DFT results

Calculations on Se$_4$Zr$_5$ (I4/m, #87) with DFT-r2SCAN yield a volume of 22.2 Å³ per atom. With SG4, we obtain for MgSn2As2 (R-3m) a density of states within about 0.2 eV of the Fermi level of 0.263 states/eV per atom. With mBEEF, we obtain for a neutral Si vacancy defect (VSi) (next to 1 C) in CGeSi$_6$ (Amm2, #38) (supercell size: 64 atoms) a density of states within about 0.4 eV of the Fermi level of 0.113 states/eV per atom. Calculations on a Br-on-Se substitution (BrSe) (site 1 of 2) in BaLi$_2$SSe$_3$Si (Cm, #8) (1 of 12 replaced) with MACE-MPA-0 (machine-learned potential) yield a substitution energy of 0.29 eV. With GAM, we obtain for neutral O at an interstitial site (O$_\text{i}$) in Ca$_3$In$_8$Mg$_3$ (C2/m, #12) (supercell size: 28 atoms) a density of states within about 0.4 eV of the Fermi level of 0.391 states/eV per atom. With DFT-r2SCAN, we obtain for neutral antisite Sr on the Bi sublattice (SrBi) (4-fold site) in Bi$_2$Pd$_2$Sr (P$\bar{1}$, #2) (supercell size: 30 atoms, reference: pure elements) a defect formation energy of -0.39 eV. With vdW-DF2, we obtain for Na substituting for Rb in Rb2KVOF5 (I4mm) (1 in 6) a calculated widest gap near the Fermi level of 2.203 eV and a calculated gap between filled and empty levels of 0.747 eV. With PET-OMAD-S+D3(BJ) (machine-learned potential), we obtain for Se$_3$TeW$_2$ (P2/m, #10) a volume of 19.9 Å³ per atom. Calculations on BiNbTi$_5$Zr (Amm2, #38) with PET-OMat-S (machine-learned potential) yield an elastic Debye temperature of 271.3 K. With DFT-r2SCAN, we obtain for the (10-10) surface of MgSc3In2 (P-3m1) (8.6 Å film) a mean distance to the nearest neighbour of 3.009 Å, a distance between the film's outermost nuclei of 7.201 Å and a shortest distance between two atoms of 2.945 Å. With HISS, we obtain for the (100) surface of MgLaZnIn2 (I-4m2) (4.5 Å film) a density of states within about 0.2 eV of the Fermi level of 0.372 states/eV per atom. With rVV10, we obtain for a neutral Cd interstitial (Cd$_\text{i}$) in CdS$_3$Sn$_2$ (Imm2, #44) (supercell size: 30 atoms, reference: pure elements) a defect formation energy of 1.58 eV. Calculations on AlAs$_3$Ga$_2$ (C2, #5) with PBEsol+D3 yield a hole mass (harmonic mean over directions) of 0.125 m_e. With TM, we obtain for Ga7AlN6P2 (Pm) a calculated gap between filled and empty levels of 0.000 eV. Calculations on Pd3Pt3AlIn (C2/m) with optB86b-vdW yield a density of states within about 0.4 eV of the Fermi level of 0.747 states/eV per atom. With DFT-r2SCAN, we obtain for a (001) slab of Ba$_3$Cu$_2$Si$_4$ (C2/m, #12) (8.7 Å thick layer) a density of states within about 0.2 eV of the Fermi level of 0.699 states/eV per atom. With MACE-MPA-0 (machine-learned potential), we obtain for AlMg$_2$NaS$_2$Se$_2$ (Fmm2, #42) an energy of formation of -1.21 eV per atom. Calculations on a Fe-on-Cu substitution (FeCu) in B$_2$CuRh$_5$Sc$_2$ (P4/mbm, #127) (1 of 4 replaced) with vdW-DF2 (remark: doubtful: it includes the strain energy of another functional's geometry) yield a substitution energy of -0.17 eV. With r2SCAN+rVV10, we obtain for a neutral Sb vacancy defect (VSb) (site 3 of 4) in GeSb$_4$SnTe$_8$ (Pm, #6) (supercell size: 28 atoms) a mean outward shift of the defect site's first shell of neighbours of -0.021 Å and a largest shift of a host atom of 0.220 Å. With HSE12s, we obtain for SrMgC4 (C2/m) a calculated band gap of 3.04 eV. Calculations on a neutral Ti-on-Al antisite (site 1 of 7) in Ti5Al11 (P4mm) (32-atom cell, Ti-rich) with optB86b-vdW (remark: doubtful: it includes the strain energy of another functional's geometry) yield a defect formation energy of -0.20 eV. Calculations on CsRb3Br4F4 (Amm2) with SevenNet-l3i5 (machine-learned potential) yield a bulk modulus of 16 GPa. With DFT-PBEsol, we obtain for an As-on-O substitution (AsO) (next to 4 Al) in Al$_2$MgO$_4$ (Cmcm, #63) (1 of 40 replaced) a net spin moment of the cell of 1 μB and a largest spin moment on one atom of 0.349 μB. Calculations on a (110) slab of MoNb$_4$W$_5$ (P4/mmm, #123) (9.0 Å thick layer) with r2SCAN+SOC (remark: doubtful: it includes the strain energy of another functional's geometry) yield a surface energy of 2.98 J/m². Calculations on a Ru-on-Ge substitution (RuGe) in Bi$_2$Ge$_3$O$_9$ (P6$_3$/m, #176) (1 of 6 replaced) with DFT-HSE06 yield a calculated widest gap near the Fermi level of 2.765 eV and a calculated gap between filled and empty levels of 2.765 eV. Calculations on BaO$_3$Sb (C2/m, #12) with MACE-MPA-0 (machine-learned potential) yield an energy of formation of -2.17 eV per atom. Calculations on a Pb-on-Ga substitution (PbGa) in FeGaHf$_4$ (P4/mcc, #124) (1 of 4 replaced) with DFT-r2SCAN yield a substitution energy of 1.01 eV. With r2SCAN+D3(BJ), we obtain for a sheet of Hf2SSe3 (Pmn21) (1 layer) a mean electron mass of 0.38 electron masses. Calculations on the (100) surface of Sc5S2 (C2/c) (14.5 Å film) with DFT-PBEsol yield a work function of 3.46 eV. Calculations on a Zr-on-Ta substitution (ZrTa) in Co$_9$MoTaW (R3m, #160) (1 of 4 replaced) with DFT-r2SCAN yield a lattice constant a of 5.073 Å, a lattice constant c of 18.42 Å, a mean distance from the doped site to its 12 nearest neighbours of 2.583 Å and a change in volume per atom of 0.527 %. With DFT-r2SCAN, we obtain for a Lu-on-Y substitution (LuY) (15-fold site) in Sb$_3$Y$_5$ (P6$_3$/mcm, #193) (1 of 20 replaced) a density of states within about 0.4 eV of the Fermi level of 0.714 states/eV per atom. Calculations on a 2D form of O$_5$PV (P4/nmm, #129) (1 monolayer) with HSE06+D3 yield a mean electron mass of 1.97 electron masses.